{"formula": "polar orthorhombic Hf₀.₅Zr₀.₅O₂ (space group Pca2₁)", "case": "one Hf₁₆Zr₁₆O₆₄ quasi-random supercell as a single-domain (101) film, equibiaxial strain of +3%, Voigt axes set with 1 on the long axis and 3 on the polarization vector counted from the fluorite structure", "xc": "r²SCAN+rVV10", "clamped-ion elastic constant C33 [GPa]": 424}
{"formula": "polar orthorhombic (Pca21) ZrO2 with Al on 6.25% of the cation sites and Ta on 6.25% of the cation sites", "case": "(001) film at -2% biaxial strain, one quasi-random Zr28Al2Ta2O64 cell, single domain, axis 1 the long one and 3 along the polarization as counted from fluorite", "xc": "r²SCAN+rVV10", "clamped-ion elastic constant C33 [GPa]": 444}